Computed values

According to DFT-r2SCAN, AuO (space group I4<sub>1</sub>/a, No. 88) (remark: with spin-orbit coupling) has an energy relative to competing phases of 57 meV/atom. According to DFT-r2SCAN, LaIrB (space group P21/c) has an energy relative to competing phases of -19 meV/atom and an electronic DOS g(E<sub>F</sub>) of 0.25 per eV per atom. At the DFT-r2SCAN level, Li<sub>3</sub>PtGe<sub>2</sub> (space group P-3m1, No. 164) shows an energy relative to competing phases of 39 meV/atom and an electronic DOS g(E<sub>F</sub>) of 0.18 per eV per atom. At the DFT-r2SCAN level, SmY<sub>2</sub>Ta<sub>3</sub>O<sub>12</sub> (space group C2/c, No. 15) shows an energy relative to competing phases of 5 meV/atom. According to r²SCAN+rVV10, Sn<sub>3</sub>Te<sub>2</sub>Se (space group Pnma, No. 62) has an energy relative to competing phases of 19 meV/atom. At the DFT-r2SCAN level, ZrPdSb (space group Pnma) (remark: with spin-orbit coupling) shows an energy relative to competing phases of 31 meV/atom. According to r²SCAN+rVV10, CsAg<sub>4</sub>InSnAs<sub>4</sub>Se<sub>12</sub> (space group I-4, No. 82) has an energy relative to competing phases of 18 meV/atom. According to r²SCAN+rVV10, (NO)(PF<sub>6</sub>) (nitrosyl hexafluorophosphate) (space group P1, No. 1) has an energy relative to competing phases of -46 meV/atom. According to r²SCAN+rVV10, HgBe<sub>3</sub>F<sub>6</sub> (space group R3m, No. 160) (remark: with spin-orbit coupling) has an energy relative to competing phases of 71 meV/atom. According to DFT-r2SCAN, RbAg<sub>3</sub>Au<sub>2</sub> (space group P6/mmm, No. 191) has an energy relative to competing phases of 46 meV/atom and an electronic DOS g(E<sub>F</sub>) of 0.21 per eV per atom. According to DFT-r2SCAN, Ni2Ir2Pt (space group I4/mmm) has an energy relative to competing phases of 36 meV/atom and an electronic DOS g(E<sub>F</sub>) of 1.12 per eV per atom. According to r²SCAN+U, Nb3V3O8 (space group P21/m) has an energy relative to competing phases of 60 meV/atom.